Simulation summary

HfC (space group Fm-3m, No. 225), B in an interstitial position, energetically preferred site, B with 3 C and 1 Hf neighbors by DFT (r2SCAN) => shortest B-C interatomic distance 1.70 Å, shortest B-Hf interatomic distance 2.12 Å, distance between the B atom and the closest Hf site of the perfect lattice 1.71 Å
WC (space group P-6m2, No. 187), B diffusing interstitially, kick-out path (B onto the C site, C ejected), top saddle of the three-dimensional diffusion network, B bonded to 2 C and 2 W by DFT (r2SCAN) => shortest B-C interatomic distance 1.55 Å, shortest B-W interatomic distance 1.87 Å, distance between the B atom and the closest W site of the perfect lattice 1.50 Å, jump length λ of the boron atom 2.21 Å